DFT results

Within rev-vdW-DF2 on r2SCAN+rVV10 geometries, one NO molecule in As₂Se₃ (amorphous) (remark: not checked against measurements; a learned potential made the glass; the search can miss sites where the gas takes an electron or reacts; in some cells a lower path may be missing, or what the saddle joins is unconfirmed, or the gas is partly an ion, which semilocal DFT favours, or the gas only turns or shifts at the saddle, or the barrier is only a lower bound for its path) is found to have a permeation energy barrier ΔE_perm (top of the easiest pathway through the glass, with the free gas as zero), median value for 5 cells of 0.38 eV and a median of ETS − E_min for diffusion over 5 cells (TS: highest point of the easiest path through the glass, min: lowest-energy site) of 0.76 eV.